We ran PBEsol at r2SCAN's lattice on a defect pair of a P dopant on a C site and a Cl dopant on a C site in 4H-SiC (4H polytype, charge 0, Cs symmetry, local vibrational mode: the 3rd highest of 3, in a phonon gap) (remark: its lab check passed, but had no case like this) and found that its ν_harm is 633 cm⁻¹.
When gaseous InH(OEt) (name: ethoxohydridoindium) is calculated with G0W0@ωB97X-D3(BJ)//ωB97X-D3(BJ) (remark: not checked against measurements), the binding energy of the occupied level numbered 7 from the HOMO, degenerate sets counted once is 13.4 eV, the binding energy of the occupied level numbered 8 from the HOMO, degenerate sets counted once is 14.3 eV, the binding energy of the occupied level numbered 9 from the HOMO, degenerate sets counted once is 15.3 eV, the binding energy of the occupied level numbered 10 from the HOMO, degenerate sets counted once is 15.9 eV, the binding energy of the occupied level numbered 11 from the HOMO, degenerate sets counted once is 19.9 eV and the binding energy of the occupied level numbered 12 from the HOMO, degenerate sets counted once is 23.5 eV.
When antipolar Pbca-Hf0.5Zr0.5O2 with 3.12% of the host cations replaced by beryllium and 1.56% of the oxygen sites left vacant to compensate (in-plane cell vectors of the polar phase's (111) plane scaled by +2% biaxial strain, own orientation of lowest energy, one special quasi-random Zr16Hf15BeO63 cell) is calculated with PBEsol (remark: not checked against measurements), the theoretical band gap Eg (counting any defect levels) is 3.79 eV.
When a Pt dopant on a Hf site in ordered Hf0.5Zr0.5O2 (Pc) (polar orthorhombic phase, Hf and Zr in alternate (001) planes, charge -3, spin 1/2, about C1 symmetry, nucleus: Zr with 7 O at 2.07 to 2.32 Å, 3.9 Å from the atom with the most spin) is calculated with PBEsol on HSE06 geometries (remark: hardly checked against measurements for such a metal; this charge is never the stable one; the isotropic part is numerically unsure by about 3 MHz; the isotropic part lacks core polarization), the a_iso(⁹¹Zr) is -6.24 MHz.